Calculated properties

With r2SCAN, we obtain for Nb3Ti on amorphous ZrO2 (remark: a learned potential made the glass; this method failed a lab check: effective work function on HfO₂) an effective work function of 3.73 eV.

With r2SCAN, we obtain for the LaSi/a-HfO2 interface (remark: a learned potential made the glass; this method failed a lab check: effective work function on HfO₂) an effective work function of 3.37 eV.

With r2SCAN, we obtain for the MoTa/a-ZrO2 interface (remark: a learned potential made the glass; this method failed a lab check: effective work function on HfO₂) an effective work function of 3.95 eV.

Calculations on the AlLu/a-Al2O3 interface with r2SCAN (remark: a learned potential made the glass; this method failed a lab check: effective work function on HfO₂) yield an effective work function of 3.54 eV.

With r2SCAN, we obtain for the Al3Ir/a-ZrO2 interface (remark: a learned potential made the glass; this method failed a lab check: effective work function on HfO₂) an effective work function of 3.65 eV.

Calculations on the Re3Pt/a-ZrO2 interface with r2SCAN (remark: a learned potential made the glass; this method failed a lab check: effective work function on HfO₂) yield an effective work function of 4.38 eV.

Calculations on the Bi3Ta/a-SiO2 interface with r2SCAN (remark: a learned potential made the glass) yield an effective work function of 4.05 eV, a work function of the separated electrode of 4.05 eV and an unrelaxed interfacial separation energy per unit area of 0.032 J/m².

With r2SCAN, we obtain for the Cr3Pt/a-SiO2 interface (remark: a learned potential made the glass) an effective work function of 4.30 eV, a work function of the separated electrode of 4.39 eV and an unrelaxed interfacial separation energy per unit area of 1.07 J/m².

Calculations on the V3Nb/a-HfSiO4 interface with r2SCAN (remark: a learned potential made the glass; this method failed a lab check: effective work function on HfO₂) yield an effective work function of 4.13 eV.

With r2SCAN, we obtain for the HfRh/a-ZrO2 interface (remark: a learned potential made the glass; this method failed a lab check: effective work function on HfO₂) an effective work function of 3.81 eV.

Calculations on the Pt3Sr/a-Al2O3 interface with r2SCAN (remark: a learned potential made the glass; this method failed a lab check: effective work function on HfO₂) yield an effective work function of 3.68 eV.

With r2SCAN, we obtain for the Ti3Lu/a-ZrO2 interface (remark: a learned potential made the glass; this method failed a lab check: effective work function on HfO₂) an effective work function of 3.61 eV.